Computed values

According to ωB97M-V//r2SCAN+rVV10, MoO2Cl2 adsorbed on a full inhibitor layer of (dimethylamino)trimethylsilane (bound by SiMe3(NMe2) + H* → SiC3H9* + C2H7N; 2.8 per nm²), less one molecule per cell, on a-SiO2 (4.1 OH/nm²) (1.45 nm² supercell) (remark: not checked against measurements; one patch of a glass that a learned potential made; the slab has a lower form) has an adsorption energy of the intact molecule, negative when bound of -0.51 eV.

According to r2SCAN+rVV10, the reaction Zn* + HCOOH(g) → Zn(HCOO)* + H* (on O) at a top Zn atom (originally bonded to 3 O) on pristine wurtzite ZnO(10-10) (1.34 nm² surface cell) (remark: not checked against measurements) has a reaction energy of the ligand uptake step of -2.39 eV.

According to r2SCAN-D4//ωB97X-D3(BJ), the gas-phase dissociative ionization e⁻ + Nb(vinyl)F4 → Nb(vinyl)F3 + F⁺ + 2 e⁻ (remark: not checked against measurements) has a minimum energy thermochemically required for the reaction at 0 K of 22.98 eV.

According to r2SCAN+rVV10, an unsupported 8-cation-layer HfO2 (100) slab cleaved from the tetragonal P42/nmc phase (top and bottom surfaces each with 1 H2O added per 37 Å², Miller indices of the 3.6 × 3.6 × 5.2 Å cell) (remark: not checked against measurements; it may have no barrier to the lower form; sensitive to the arrangement of H; only metastable) has an absolute vacuum-level difference between the two surfaces of 1.11 eV.

According to DFT (r2SCAN), an O atom (neighbours Ga at 1.86 Å (which has 4 O), Ga at 1.90 Å (5 O), In at 2.28 Å (6 O), In at 2.45 Å (6 O)) in amorphous In-Ga oxide (In:Ga = 2:1) (defect-free, quenched sample 2) (remark: not checked against measurements; a learned potential made the glass) has an initial-state O 1s core-level shift (CLS) from the mean O binding energy in the defect-free film of 0.24 eV.

At the r2SCAN+rVV10 level, a Hf atom (in C6H18HfN3; bonded to 3 N, and to Ge of the surface) of the adsorbed product of the step Ge-H* + Hf(NMe2)4 → Ge-Hf(NMe2)3* + HNMe2 on Ge(100)-(2×1) with two H atoms per dimer, one at each end (coverage 0.78 × 10¹⁴ cm⁻²) (remark: the product may have lower forms) shows a Hf–N bond length of 2.00 Å, a length of the Hf-Ge bond to the substrate of 2.78 Å and a z − z(top heavy atom of the adsorbate-free surface) of 2.9 Å.

At the RPBE level, InP (F-43m) (in shear on (001) along [100], other stresses relaxed) (remark: not checked against measurements) shows an engineering shear strain at peak shear stress of 28 %.

At the transition-state theory with Eckart tunneling on r2SCAN-D4//ωB97X-D3(BJ) level, the gas-phase oxidative insertion of Ir(cod)(acac) into SiH4 to form IrH(SiH3)(cod)(acac) (acac: acetylacetonate, cod: 1,5-cyclooctadiene) (remark: the same calculation in ωB97M-V missed its lab check on rates; may be far slower at low pressure) shows a log10 rate constant (cm3 molecule-1 s-1, 100 °C, high-P limit) of -17.5, a log10 rate constant (cm3 molecule-1 s-1, 200 °C, high-P limit) of -16.7, a log10 rate constant (cm3 molecule-1 s-1, 300 °C, high-P limit) of -16.2 and a log10 rate constant (cm3 molecule-1 s-1, 400 °C, high-P limit) of -15.7.

At the RPBE ΔSCF on r2SCAN+rVV10 geometries level, a C atom (bonded to H and 2 C, and to 2 Ir of the surface; C-C 1.45 to 1.48 Å, C-surface Ir 2.14 to 2.34 Å) of intact adsorbed CoCp2 on bare Ir(111) (coverage 0.98 per nm²) (remark: not checked against measurements; partly dissociated, with a bond stretched by over 18%) shows a C 1s binding energy shift relative to C bonded to 4 H in gas-phase CH4, with the work function of the adsorbate-free surface added of -0.72 eV.

At the PBEsol on HSE06 geometries level, As substituting for O (As_O) in monoclinic ZrO2 (P2_1/c) (charge 0, spin 1/2, on the O site with 3 Zr at a mean 2.09 Å, about C1 symmetry, nucleus: Zr with 6 O at 2.03 to 2.27 Å and 1 As at 2.83 Å, 2.83 Å from the atom with the most spin) (remark: this charge is never the stable one; the isotropic part is numerically unsure by about 3 MHz; the isotropic part lacks core polarization) shows an isotropic hyperfine parameter a for zirconium-91 of -13.8 MHz.

According to optB88-vdW//rev-vdW-DF2, the reaction Ru(EtCp)(dmpd)* + H* → Ru(EtCp)* + Hdmpd* on Ru(10-15) (Hdmpd: 2,4-dimethyl-1,3-pentadiene, dmpd: 2,4-dimethylpentadienyl) (remark: the same calculation in rev-vdW-DF2 missed its lab check; the barrier may be far too high, as the path may not begin at the reactant's lowest pose; only an estimate, as no saddle converged) has a reaction barrier referenced to the separately adsorbed reactants of 1.78 eV.

According to scalar-relativistic r2SCAN, an isolated pair of neutral Kr and Au atoms (lowest electronic state found, positive if the Au end is positive) has a dipole moment at a separation of 0.8 Å of -2.43 D, a dipole moment at a separation of 0.9 Å of -1.97 D, a dipole moment at a separation of 1 Å of -1.92 D, a dipole moment at a separation of 1.1 Å of -1.89 D, a dipole moment at a separation of 1.2 Å of -1.89 D and a dipole moment at a separation of 1.3 Å of -1.97 D.

According to r2SCAN+rVV10 on rev-vdW-DF2 geometries, an ordered monolayer of the alcohol C18H38O (R-OH → RO* + ½ H2, R = octadecyl) on bare W(110) surface (remark: not checked against measurements; a small difference, which magnifies errors) has a differential reaction energy per molecule from 3.54 to 4.04 molecules/nm² (negative = favorable) of -2.4 eV and a differential reaction energy per molecule from 4.04 to 4.72 molecules/nm² (negative = favorable) of -2.8 eV.

At the rev-vdW-DF2 level, CH3NCCH2/IrSi(011), Si-terminated, axes b < a < c shows a change in zero-point vibrational energy (ZPVE) upon adsorption of 0.1 eV, a sum of net atomic Bader charges over the adsorbate of -1.02 e, a ΔΦ (after minus before adsorption) at one adsorbate per 1.57 nm² of -0.57 eV and a maximum harmonic vibrational wavenumber of the adsorbate of 3037 cm^-1.

According to B2GP-PLYP-D3(BJ)//ωB97X-D3(BJ), the gas-phase dissociative electron attachment e⁻ + Al(iPr)Cl2 → Al(iPr)Cl + Cl⁻ (remark: not checked against measurements) has a minimum energy thermochemically required for the reaction at 0 K of 1.49 eV.

According to RPBE//r2SCAN+rVV10, the reaction Hf* + 4 F* + 4 Hacac(g) → Hf(acac)4(g) + 4 HF(g) at the added Hf atom (originally bonded to 6 F) on HfF4(100) with a single HfF4 unit added (1.52 nm² surface cell) (remark: r2SCAN+rVV10 missed its lab check on which materials etch) has an overall reaction energy per atom removed of 1.77 eV.